Calculated properties

With DD-RSH-CAM, we obtain for KAgC2N2 (R-3m, #166) (uniaxially strained by -1% along [1-100]) a calculated minimum direct band gap of 7.269 eV.

Calculations on BaAl2Ti2O8 (P-3, #147) with GGA-PBEsol yield a ΔEf of -3.1 eV/atom.